Simulation summary

CaSn8 (R-3m)
functional: r2SCAN meta-GGA
incompressibility: 41 GPa

Zr2(CN2)N2 (P63/mmc)
functional: r2SCAN meta-GGA
incompressibility: 170 GPa

Fe$_{16}$Ti$_3$Zr$_4$Sc (R3m)
functional: r2SCAN meta-GGA
incompressibility: 138 GPa

Ti$_4$Fe$_2$N$_3$ (P4/mmm)
functional: DFT (PBEsol)
incompressibility: 269 GPa

MgMnO2 (R-3m)
functional: r2SCAN+U
incompressibility: 163 GPa

SnGa$_2$CdP$_4$ (I$\bar{4}$)
functional: r2SCAN meta-GGA
incompressibility: 76 GPa

AlPO$_4$ (P2$_1$/c)
functional: r2SCAN meta-GGA
incompressibility: 56 GPa
measured: AlPO4 (berlinite, P3121): bulk modulus = 29.3 GPa (single crystal, 298 K, adiabatic)

CrV$_3$Zr$_4$As$_4$ (Pmmm)
functional: r2SCAN meta-GGA
incompressibility: 139 GPa

Mn$_2$BaSb$_2$ (I4/mmm)
functional: r2SCAN meta-GGA
incompressibility: 40 GPa

Fe$_3$MnB$_2$ (Pmmn)
functional: r2SCAN meta-GGA
incompressibility: 212 GPa

Ge$_3$N$_4$ (I$\bar{4}$3d)
functional: r2SCAN meta-GGA
incompressibility: 206 GPa
measured: Ge3N4 (γ, spinel, Fd-3m): bulk modulus = 295 GPa (equation of state)

AlFe$_2$LiSi$_2$ (P4mm)
functional: r2SCAN meta-GGA
incompressibility: 105 GPa